Simulation summary

Compound & Method & Remark & Dielectric layer mass density [g cm⁻³] & Insulator's high-frequency relative permittivity ε∞ \\
\hline
La0.6Zr0.4O1.7/SiGe3 insulator-semiconductor interface & DFT-r2SCAN & a learned potential made the glass; this method failed its lab check & 5.717 & 4.247 \\
Si0.8Tm0.2O1.9/Si insulator-semiconductor interface & DFT-r2SCAN & a learned potential made the glass; this method failed its lab check & 3.368 & 2.357 \\
Al0.6Zr0.4O1.7/InAlAs2 insulator-semiconductor interface & DFT-r2SCAN & a learned potential made the glass; this method failed its lab check & 4.009 & 3.429 \\
Zr0.6Ti0.4O2/4H-SiC insulator-semiconductor interface & DFT-r2SCAN & a learned potential made the glass & 4.575 & 4.676 \\
Hf0.5Ti0.5O1.71N0.19/GaN insulator-semiconductor interface & DFT-r2SCAN & a learned potential made the glass & 6.417 & 4.848 \\
amorphous Hf0.7Mg0.3O1.46N0.16 on GaN & DFT-r2SCAN & a learned potential made the glass & 7.949 & 4.116 \\
Al0.5Si0.5O1.07N0.46/Ga2AsP insulator-semiconductor interface & DFT-r2SCAN & a learned potential made the glass; this method failed its lab check & 2.552 & 2.743 \\
Tm0.8Al0.2O1.09N0.27/GaN insulator-semiconductor interface & DFT-r2SCAN & a learned potential made the glass & 8.066 & 4.035 \\
Si0.7Zr0.3O2/monolayer WS2 insulator-semiconductor interface & DFT-r2SCAN & a learned potential made the glass; this method failed its lab check & 2.932 & 2.623 \\
Hf0.9Si0.1O2/4H-SiC insulator-semiconductor interface & DFT-r2SCAN & a learned potential made the glass & 8.129 & 3.819 \\
Pr0.7Ga0.3O1.5/GaN insulator-semiconductor interface & DFT-r2SCAN & a learned potential made the glass & 5.974 & 3.870 \\
Al2Hf2O7/monolayer MoS2 insulator-semiconductor interface & DFT-r2SCAN & a learned potential made the glass; this method failed its lab check & 6.537 & 3.517 \\